Q: What does r²SCAN+rVV10 give for a random alloy of Cu$_2$ZnSi$_{0.75}$Ge$_{0.25}$Te$_4$ (I$\bar{4}$2m)?
A: The E$_f$ is -0.2 eV/atom.

Task: estimate the r²SCAN+U result for a random alloy of Ni$_{0.5}$Mg$_{0.5}$PdF$_6$ (R$\bar{3}$).
Answer: E$_f$ -2.1 eV/atom